DFT results

Cl-terminated Si0.5Ge0.5(100)-(2×1) with one Cl per dimer atom, etch step (*Ge)SiCl3 → *GeCl + SiCl2(g) (SiCl2 leaving; once the site has reacted with 2 HCl), before its 2.03 and 2.43 Å bonds break, the reacting Si has bonded neighbors Cl at 2.03, 2.03, 2.04 Å and Ge at 2.43 Å, simulation cell area 1.22 nm²; HSE06-D3(BJ)//r²SCAN+rVV10 with a ωB97M-V cluster correction (remark: not checked against measurements; includes the strain of a crowded layer; may include the relief of strain in an etched pit; one random arrangement of the alloy); reaction energy (to the adsorbed products, before desorption): 1.28 eV
loss of one H atom from adsorbed CoH(PF3)2 to the Co/Si-terminated CoSi(100) surface, leaving Co(PF3)2* and H*; r²SCAN+rVV10//rev-vdW-DF2 (remark: this method puts whole depositions too far uphill; a bond is so stretched that an adsorbate may be little more than its pieces; the energy of spin polarization is rev-vdW-DF2's; the slab's lower magnetic state isn't used); reaction energy (each species adsorbed separately): 0.13 eV
BHOC(CF3)(CHC(CF3)(O))* → BOC(CF3)(CHC(CF3)(O))* + H* on Ru(0001); rev-vdW-DF2 (remark: not checked against measurements); reaction energy (each species adsorbed separately): 0.00 eV
reaction cyclo[C(CCH2)CCHCHCH]* → cyclo[CCCHCHCH]* + CH2C* on Si-terminated NiSi2(111); optB88-vdW//rev-vdW-DF2 (remark: not checked against measurements); reaction energy (each species adsorbed separately): 0.54 eV